Calculated properties

When a neutral B vacancy (3-fold site) in hexagonal Ru2B3 in P63/mmc (40-atom host supercell) is calculated with DFT-PBE, the density of states within about 0.4 eV of the Fermi energy is 0.250 states/eV per atom.

When hexagonal MoTiS2Te2 in P-6m2 is calculated with DFT-PBE (remark: doubtful), the density of states within about 0.4 eV of the Fermi energy is 0.589 states/eV per atom.

We ran DFT-PBEsol on a 2D sheet of SnSTe and found that its work function φ is 4.88 eV.

We ran DFT-PBE on Nb incorporated on the Zr sublattice in tetragonal ZrO2 (on 1 of 8 sublattice sites) and found that its total magnetic moment per cell is 1 μ_B and its highest spin moment of any atom is 0.737 μ_B.

We ran DFT-r2SCAN on an orthorhombic Sn8AuPd(010) slab in C222 (thickness t = 17.3 Å) (remark: doubtful: it includes the strain energy of another functional's geometry) and found that its surface energy γ is 0.44 J/m².

We ran PET-OMat-S (machine-learned potential) on Ga incorporated on the Sn sublattice in trigonal SnSi2Ge3 in P3m1 (on 1 of 4 sublattice sites) and found that its ΔE_sub is -0.33 eV.

When monoclinic ordered In0.8Ga0.2P0.6As0.4 in Cm is calculated with DFT-PBE, the length of lattice vector a is 13.99 angstrom, the lattice constant b is 4.208 angstrom and the unit-cell parameter c is 10.33 angstrom.

When a tetragonal ordered InAs0.6Sb0.4(100) slab in I-4m2 (thickness t = 6.7 Å) is calculated with DFT (LDA) (remark: doubtful: it includes the strain energy of another functional's geometry), the surface energy γ is 0.61 J/m².

When a trigonal ordered In0.5Al0.5Sb0.5As0.5(11-20) slab in P3m1 (thickness t = 19.7 Å) is calculated with DFT-PBEsol, the EA is 4.46 eV.

We ran DFT-PBEsol on monoclinic ScGaO3 in Cm and found that its length of lattice vector a is 12.65 angstrom, its lattice constant b is 3.163 angstrom, its unit-cell parameter c is 6.030 angstrom, its crystallographic density Dx is 4.632 g/cm3, its average nearest-neighbour interatomic distance is 1.920 angstrom and its average distance d_avg from Sc to the 4 nearest atoms is 2.009 angstrom.

When an orthorhombic ordered Mg0.6Zn0.4O(001) slab in Immm (thickness t = 15.0 Å) is calculated with PBE+D3(BJ), the EA is 2.91 eV.

We ran SevenNet-l3i5 (machine-learned potential) on a rhombohedral ordered Si0.5Ge0.5(0001) slab in R-3m (H-terminated 12.9 Å slab) and found that its surface formation energy with respect to the bulk and H2 molecules is 0.256 J/m².

When a (10-10) thin film of Ti (roughly 14 Å in thickness, outermost Ti sites occupied by Mo) is calculated with DFT-PBE, the average nearest-neighbour interatomic distance is 2.589 angstrom, the thickness between the outermost atoms is 12.64 angstrom and the substituent–host NN distance in the slab is 2.461 angstrom.

We ran optB86b-vdW on orthorhombic PdPtSi2 in Pmc21 (remark: doubtful: it includes the strain energy of another functional's geometry) and found that its E_form is -0.58 eV atom⁻¹.

When orthorhombic PtSi is calculated with DFT-PBEsol, the density of states within about 0.4 eV of the Fermi energy is 0.235 states/eV per atom.

We ran PBE+D3(BJ) on tetragonal In2CuLiTe4 in I-4 and found that its cell volume per atom is 31.1 Å^3/atom.

When orthorhombic Ag2InSb in Pmm2 is calculated with PBE+SOC (remark: doubtful: it includes the strain energy of another functional's geometry), the E_mix (ref. Ag3Sb and In3Sb, both Pmm2) is 31.72 meV/atom.

When gamma-P3N5 is calculated with SevenNet-0 (machine-learned potential), the E_form is -0.27 eV atom⁻¹. Measurements on P3N5 (phase not stated) find a formation enthalpy of -71.4 kcal/mol, or -0.387 eV/atom (relative to white phosphorus).

When rhombohedral ZnBe3S2Se2 in R3m is calculated with PBE+U, the electron effective mass m* is 0.38 m_0.

We ran MACE-MPA-0 (machine-learned potential) on monoclinic ordered Zr0.5Ti0.5Si in P21/m and found that its Voigt–Reuss–Hill shear modulus is 93.91 GPa and its Young's modulus E in the Hill approximation is 233.0 GPa.

We ran DFT-PBEsol on the (10-10) surface of BaMoS3 in P63/mmc (5.8 Å film) and found that its work function φ is 3.63 eV.

We ran DFT-PBEsol on neutral Li on the Ta site in orthorhombic TaLi3O4 in Pmn21 (32-atom host supercell) and found that its total magnetic moment per cell is 4 μ_B and its highest spin moment of any atom is 1.101 μ_B.

When Cd incorporated on the Al sublattice (4-fold site) in monoclinic Al6TiPt2 in C2/m (on 1 of 24 sublattice sites) is calculated with DFT-r2SCAN (remark: doubtful: it includes the strain energy of another functional's geometry), the ΔE_sub is 1.44 eV.

When Au incorporated on the Ni sublattice in L12 Ni3Pd (16.7% Au doping) is calculated with rSCAN, the density of states within about 0.4 eV of the Fermi energy is 1.300 states/eV per atom, the DOS spin polarization near EF is -78.05 %, the total magnetic moment per cell is 4.288 μ_B and the highest spin moment of any atom is 0.889 μ_B.

We ran DFT-r2SCAN on a neutral Rb vacancy in cubic AgRbF3 in Pm-3m (35-atom host supercell) and found that its density of states within about 0.4 eV of the Fermi energy is 0.290 states/eV per atom.

We ran PBEsol+D3 on P incorporated on the C sublattice in zinc-blende SiC (on 1 of 16 sublattice sites) (remark: doubtful) and found that its total magnetic moment per cell is 0.098 μ_B and its highest spin moment of any atom is 0.002 μ_B.

When a neutral Ti vacancy in hexagonal CdNiTi in P-62m (27-atom supercell, referenced to the pure elements) is calculated with SevenNet-0 (machine-learned potential) (remark: doubtful: it relaxed to a cell whose proportions differ from the given one's by over 8%), the ΔEf is 0.49 eV.

When tetragonal Ge in I41/amd (+1% biaxial strain in the (001) plane) is calculated with DFT-PBEsol, the length of lattice vector a is 4.062 angstrom and the unit-cell parameter c is 5.641 angstrom.

We ran DFT (LDA) on B2NP in R3m (remark: doubtful: it includes the strain energy of another functional's geometry) and found that its E_form is -0.45 eV atom⁻¹.

When Ga incorporated on the Si sublattice (site 2 of 2) in tetragonal ordered Ge0.5Si2.5N4 in I-4 (on 1 of 10 sublattice sites) is calculated with DFT-PBE, the length of lattice vector a is 6.562 angstrom, the unit-cell parameter c is 6.674 angstrom, the avg. dopant–NN distance (4 neighbors) is 1.942 angstrom and the change in average atomic volume is 2.177 %.

We ran RPBE on Nb incorporated on the Ta sublattice in tetragonal VTa2C3 in I4/mmm (25% Nb doping) (remark: doubtful: the k-mesh, or the interpolation on it, may be too coarse) and found that its density of states within about 0.4 eV of the Fermi energy is 0.453 states/eV per atom.

When a trigonal Te(0001) slab in P3121 (thickness t = 11.9 Å) is calculated with HSEsol (remark: doubtful: the step to a band edge, which was taken from another method's bands, may not hold here), the work function φ is 5.87 eV. When Te (hexagonal, P3121) is measured, the work function is 4.95 eV.